Simulation summary

| Compound | Symmetry | System | Functional | Remark | Result |
|---|---|---|---|---|---|
| the gas-phase reaction SiCl3(SH) → SiCl3 + SH | - | - | a collision-limit estimate on ωB97M(2)//PBE0-D3(BJ) | not checked against measurements | log10(k∞,max/s⁻¹) at 200 °C -23.9; log10(k∞,max/s⁻¹) at 300 °C -16.7; log10(k∞,max/s⁻¹) at 400 °C -11.6 |
| glassy InGaZnO₄ | - | O atom (of a hydroxyl; neighbours Ga at 1.86 Å (which has 4 O), Zn at 2.04 Å (4 O), Zn at 2.48 Å (5 O); H at 0.985 Å; 0.99 Å from the defect) at interstitial H (charge +1; as a hydroxyl; nearest metals Zn at 2.3 Å, Ga at 2.5 Å, Zn at 2.6 Å, Ga at 2.7 Å and Zn at 3.4 Å), 1 eV smearing, energy calibration from the experimental ZnO peak position | r²SCAN with half a core hole | such values missed their lab check; a learned potential made the glass | photon energy at which the O K-edge absorption cross section first reaches 0.25 Mb 534.17 eV; O K-edge XAS centroid (528–548 eV) 540.51 eV; O K-edge XANES peak energy (peak 1 of 2) 535.9 eV; O K-edge absorption peak energy (2nd of 2 peaks) 539.6 eV |
| surface decomposition of CH₃C(CH₂)(CH₃)N* to CH₃C(CH₂)CH₃* + N* on the Si termination of tetragonal-phase WSi₂(112) | - | - | RPBE//rev-vdW-DF2 | - | activation energy from the adsorbed reactant 0.47 eV |
| cleavage of the Ge–Ge bond in GeF₃-GeH₃ (Ge cluster model) by F⁻ in aqueous solution | - | associative pathway, 3 additional explicit waters, etchant concentration 1 mol/L | PBE0-D3(BJ)/SMD//B3LYP-D4 | this method missed its lab check | ΔGRC relative to isolated reactants (T = 25 °C) 37.8 kJ mol⁻¹; Gibbs free energy at 25 °C of adduct intermediate Int1 referenced to the infinitely separated reactants -2.4 kJ mol⁻¹; G(TS2) − ΣG(isolated reactants) for the Ge–O bond-forming step at 25 °C 14.2 kJ mol⁻¹; relative Gibbs energy of the adduct INT2 (25 °C, separated reactants as zero) 9.0 kJ mol⁻¹; Gibbs energy of the third transition state relative to the separated reactants (Ge-Ge breaks and H transfer, 25 °C) 135.8 kJ/mol; relative Gibbs energy of IM3 at 25 °C (bond broken, new group bound to the center, separated reactants = 0) 125.1 kJ mol⁻¹ |
| CH3CHO adsorbed on Ru(0001) | - | - | rev-vdW-DF2 | - | minimum adsorbate–surface C–Ru distance 2.15 Å; minimum adsorbate–surface O–Ru distance 2.14 Å; longest intra-adsorbate C-H bond length 1.11 Å; intra-adsorbate C–C bond length 1.51 Å; r(C–O) within the adsorbate 1.42 Å |
| hydrogenated amorphous silicon-carbon alloy (a-SiC:H) with 42 at.% H (model composition Si₄₀C₄₄H₆₀) | - | reaction Si-H + H2O → Si-OH + H2 of one molecule with one Si-H bond, for one representative 1.48 Å bond, attacked Si with Si–H 1.48 Å and Si–C 1.92, 1.93 and 2.03 Å, leaving H bonded to 1 Si | r²SCAN+rVV10 | barely checked against measurements; the glass is a bond-switching model; probably about 0.2 eV too low, to judge by coupled cluster on molecules | ΔE‡ (relative to the separated gas molecule and glass) 1.85 eV; ETS − E(lowest state of the molecule beside the bond) 2.07 eV |
| the reaction HF* → F* + H* on Mo(321) precovered with 10.8 F per nm² | - | 1.11 nm² cell | r²SCAN+rVV10//rev-vdW-DF2 | not checked against measurements | ΔrE for separately adsorbed species -0.90 eV |
| first intermediate in the aqueous cleavage of the Ga-P bond of Ga(OH)2(H2O)-PH2 (a cluster model of GaP) by acetic acid | - | 3 further explicit waters, etchant at 1 mol/L, a path on which the metal first binds the new group; at this point: with the bond whole and a new group other than water on the metal | ωB97M-V/SMD//B3LYP-D4 | - | Ga–P(leaving group) Wiberg bond index 0.97; charge of the central Ga in Knizia's intrinsic atomic orbital scheme 1.08 e; charge of the departing P atom in the intrinsic atomic orbital basis -0.20 e |
| copper dialuminide | I4/mcm | freestanding 0.99 nm (110) film, [001] transport at 300 K, 9-atomic-layer slab with two Al-terminated surfaces, each cleaved 1.35 Å above the underlying Al layer, top side carrying an ordered O adlayer of 4.9 × 10¹⁴ atoms/cm² | r²SCAN | not checked against measurements | ballistic Landauer conductance per unit width at μ − EF = -0.2 eV 7.11 G₀/nm; ballistic Landauer conductance per unit width at μ − EF = -0.1 eV 7.58 G₀/nm; ballistic Landauer conductance per unit width at μ − EF = +0.1 eV 7.22 G₀/nm; ballistic Landauer conductance per unit width at μ − EF = +0.2 eV 6.48 G₀/nm |
| isolated Mo adatom at the A step of stepped Rh(111) (square microfacet) | - | - | transition-state theory on PBEsol | the same calculation in r2SCAN+rVV10 missed its lab check on barriers; the adatom is metastable, as it's lower once it enters or rearranges the surface; the prefactor is assumed, and may be tenfold off | per-path rate constant for interlayer exchange down the step at 25 °C 6.7e+07 s⁻¹; per-path rate constant for interlayer exchange down the step at 100 °C 5.9e+08 s⁻¹; per-path rate constant for interlayer exchange down the step at 250 °C 7.2e+09 s⁻¹; per-path rate constant for interlayer exchange down the step at 400 °C 2.9e+10 s⁻¹ |
| stepwise complex formation reaction [AuBr(H₂O)₃]²⁺ + Br⁻ ⇌ [AuBr₂(H₂O)₂]⁺ + H₂O in aqueous medium | - | - | ωB97M-V/SMD//B3LYP-D4 with 12 explicit outer waters plus a DLPNO-CCSD(T) correction found without them | the same calculation in ωB97M-V/SMD missed its lab check; the method's mean absolute error on like measurements is 2.3 log units | log10 K_assoc at T = 25 °C 10.2 |
| FSG (SiOF) with 7 at.% F (modeled as Si₃₆F₈O₆₈) | - | reaction Si-O + H2 → Si-H + H-O of one molecule with one Si-O bond, at one 1.62 Å bond picked for a low transition state, with the attacked Si bonded to 1 F and 3 O, and the leaving O to 2 Si at an angle of 122° to the bond, in the product | r²SCAN+rVV10 | the glass is a bond-switching model | internuclear distance r between the attacked silicon and the leaving oxygen 2.61 Å; separation between the Si under attack and the incoming molecule's attacking H 1.46 Å; attacking hydrogen–transferred hydrogen separation 2.75 Å; distance of the transferred hydrogen atom from the leaving oxygen atom 0.97 Å |
| a-Al₂O₃ (7.2 OH/nm²) | - | MoCl5 adsorbed on a full inhibitor layer of ethanethiol (bound by EtSH + OH* → C2H5S* + H2O; 4.5 per nm²), less one molecule per cell,, 1.11 nm² surface unit cell | transition-state theory on r²SCAN+rVV10 | not checked against measurements; one patch of a glass that a learned potential made; the slab has a lower form; with estimated vibrations | Arrhenius activation energy Ea,des for desorption of the intact molecule, T = 400 °C 1.49 eV; log10 of the frequency factor for molecular desorption in s⁻¹ at 400 °C 18.7; common logarithm of k_des in s⁻¹ for the molecularly adsorbed species leaving intact at 250 °C 4.4; common logarithm of k_des in s⁻¹ for the molecularly adsorbed species leaving intact at 400 °C 7.6; common logarithm of k_des in s⁻¹ for the molecularly adsorbed species leaving intact at 550 °C 9.6 |
| amorphous In-Ga-Zn oxide (In:Ga:Zn = 1:1:4) | - | O atom (bonded to 1 Ga and 2 Zn; 3.97 Å from the defect) at an O vacancy (charge 0; the missing O was bonded to 4 Zn; nearest metals Zn at 1.5 Å, Zn at 1.8 Å, Zn at 1.9 Å, Zn at 2.8 Å and Zn at 3.3 Å) | LAK on r²SCAN geometries | such values missed their lab check; a learned potential made the glass | C_Q(¹⁷O) 3.89 MHz |
| interstitial O in the Cu(110) subsurface | - | 1.8 oxygen atoms per nm², in the most stable of the sites lying up to 2.15 Å under the surface | RPBE on rescaled rev-vdW-DF2 geometries | the same calculation in rev-vdW-DF2 missed its lab check on pure metals | energy change on absorbing O from H₂O(g) and releasing H₂(g) (negative if energetically favourable) 2.53 eV; energy difference ΔE with respect to O at the surface adsorption site 1.53 eV |
| S-for-Al substitution at the CSL interface of RuAl(110) and 3C-SiC(111) (Si-terminated) | - | 1 solute per 1.64 nm², 13:20 surface unit cell match, twist angle 16.1°, SiC strain 0.8% and -1.3% | RPBE | the same calculation in r2SCAN missed its lab check; an idealized interface, with no sites tried inside the SiC; includes a transfer of charge that parted faces wouldn't have | change in Griffith work of interfacial separation per solute atom (Rice-Wang, negative if embrittling), solute on the SiC fracture surface 0.08 eV |
| (2,4-dimethylpentadienyl)(ethylcyclopentadienyl)ruthenium adsorbed on bare TiN(100) | - | molecular adsorption, coverage 0.86 nm⁻² | r²SCAN+rVV10 | - | q_ads (Bader, net) -0.09 e; ΔΦ_ads -0.58 eV |
| the gas-phase ion-pair formation e⁻ + InBr3(PMe3) → InBr3⁻ + PMe3⁺ + e⁻ | - | - | PBE0-D3(BJ)//ωB97X-D3(BJ) | not checked against measurements | Eth (thermochemical, 0 K) 6.66 eV |
| single Cu adatom on Pd(1 ML, pseudomorphic)/W(110) | - | - | transition-state theory on RPBE with r²SCAN+rVV10's prefactor | not checked against measurements; the added element's arrangement is assumed | jump rate per path along the easiest diffusion direction at 25 °C 5.1e+08 s⁻¹; jump rate per path along the easiest diffusion direction at 100 °C 2.6e+09 s⁻¹; jump rate per path along the easiest diffusion direction at 250 °C 1.7e+10 s⁻¹; jump rate per path along the easiest diffusion direction at 400 °C 4.7e+10 s⁻¹ |
| bare (111)B face of InAs reconstructed with 2×2 periodicity | - | reaction H2S(g) → SH* + H* (dissociative adsorption) at two atoms of one trimer (bare As and bare As), surface cell area 1.92 nm² | HSE06-D3(BJ)//r²SCAN+rVV10 | r2SCAN+rVV10 missed its lab check on barriers; other bonds change too | ΔE‡_rev 0.29 eV |
| the 180° domain wall on (11-20) in wurtzite Al0.917Gd0.083N | - | the armchair inversion boundary, one random arrangement of 240 sites | r²SCAN on r²SCAN+rVV10 geometries | not checked against measurements | domain wall formation energy per unit area 233 mJ/m²; mean areal energy barrier for flat-wall motion over one step 277 mJ/m² |
| hydrogen-passivated germanium (110) surface | - | reaction H* + H* → H2(g) (recombinative desorption) at two top atoms that surface each other across a trough (Ge-H and Sn-H), surface cell area 1.36 nm² | HSE06-D3(BJ)//r²SCAN+rVV10 | r2SCAN+rVV10 missed its lab check on barriers | activation energy 1.39 eV; activation energy of the reverse reaction starting from the adsorbed products 0.04 eV; Ea,overall incl. desorption (largest energy increase from any state to a later one) 1.44 eV |
| Sn-doped anatase TiO₂ (1 Sn replacing Ti per 8 f.u.) | - | (101)-oriented film under +2% biaxial strain, space group Cm | DD-PBE0 on r²SCAN+rVV10 geometries | not checked against measurements | calculated band gap 3.66 eV |
| hydroxylated monoclinic ZrO2(-111), with 4.5 bridging OH per nm² | - | reaction MoCp2H2 → MoH(C5H5)2* + H* (MoCp2H2 = bis(cyclopentadienyl)dihydridomolybdenum), 1.33 nm² cell, gas at 10 Pa | transition-state theory on HSE06-D3(BJ)//r²SCAN+rVV10 | r2SCAN+rVV10 missed its lab check on sticking probabilities; includes a rearrangement of the surface; with estimated vibrations | log10(k/s⁻¹) from the adsorbed state at 250 °C -10.5 |
| tetragonal BaTiO3 | P4mm | interstitial F, in the growth that favours it most, with chemical potentials relative to the elements of -3.38 eV for F | r²SCAN with HSE06 band edges | the perfect host is probably unstable at 0 K; a lower state may be missing; not checked against measurements | charge-state +1 formation energy (EF at the VB maximum) 1.11 eV; charge-state 0 formation energy (EF at the VB maximum) 4.07 eV; charge-state -1 formation energy (EF at the VB maximum) 5.82 eV; ΔHf (EF = E_VBM + Eg/2) 2.76 eV |
| metathesis reaction CuCl + Al(C₂H₅)₃ → Cu(C₂H₅) + Al(C₂H₅)₂Cl in the gas phase | - | - | PBE0-D3(BJ)//ωB97X-D3(BJ) | not checked against measurements | enthalpy of reaction at 298 K -35.5 kJ mol⁻¹ |
| bare Cu2O(111) | - | ordered monolayer of the thiol C6HF5S (R-SH → RS* + H*, R = pentafluorophenyl, H* on a surface anion), 2.15 molecules per nm², 2 per cell | optB88-vdW on rev-vdW-DF2 geometries | not checked against measurements; a non-stoichiometric surface may be more stable; includes a rearrangement of the surface | reaction energy per molecule relative to the uncoated surface and gas-phase molecules (negative = favorable) -2.41 eV |
| monoclinic ZrO2(010) between TiN(001) electrodes with 5.5 more O per nm² | - | O on N's site (4.3 Å into the electrode from the electrode's outer plane; nearest its centre are O at 0.0 Å, Ti at 2.2 Å and Ti at 2.2 Å) in a stack | PBEsol on r²SCAN geometries | atoms' shifts narrowly missed their lab check; one small model of the interface | initial-state contribution to the defect-induced Ti 2p binding-energy shift ΔEB, averaged over 2 atoms 2.2 Å from the defect center (algebraically lower of 2 distinct shifts at that distance) 0.02 eV; defect-induced Ti 2p BE shift without final-state effects (mean of 2 atoms 2.2 Å from the defect center, higher signed value of the 2 site types there) 0.17 eV; defect-induced Ti 2p XPS binding energy shift in the initial-state approximation, averaged over 2 atoms located 2.3 Å from the center of the defect -0.01 eV; defect-induced N 1s XPS binding energy shift in the initial-state approximation, averaged over 2 atoms located 2.9 Å from the center of the defect -0.05 eV; defect-induced N 1s XPS binding energy shift in the initial-state approximation, averaged over 8 atoms located 3.0 Å from the center of the defect 0.06 eV |
| cyclo[CH(SiCl2)CHCHCHCH] adsorbed on Si-terminated C49-TiSi2(021) (axes a < c < b) | - | - | r²SCAN+rVV10//rev-vdW-DF2 | the same calculation in rev-vdW-DF2 missed its lab check | formation energy with HCl(g), SiH₄(g), CH₄(g) and H₂(g) as reference species 3.56 eV |
| SiBr₂CH₃ adsorbed on the Si-terminated (112) surface of tetragonal MoSi₂ | - | - | rev-vdW-DF2 | some starts fell apart, so it may be short-lived | total net Bader charge summed over the adsorbate atoms -0.15 e; work function shift on adsorption at 1 adsorbate per 1.24 nm² 0.12 eV; highest harmonic vibrational frequency of the adsorbate 3035 cm^-1 |
| monoclinic hafnium oxide | P2₁/c | point defect C_O, O site with 3 Hf ligands, mean bond length 2.08 Å, net spin moment 0 μB when the charge is +6 and 1 μB when it is +5 | DD-r²SCAN | it has rearranged away from the named sites; one charge is never the lowest (negative U); an unsure charge correction; such values missed their lab check | emission FWHM at 0 K for electron capture in charge state +6 0.48 eV |
| Σ61 (954)[-111] symmetric tilt grain boundary in bcc Ta | - | - | RPBE | not checked against measurements; may depend on the cell's size | separation work 4.25 J/m² |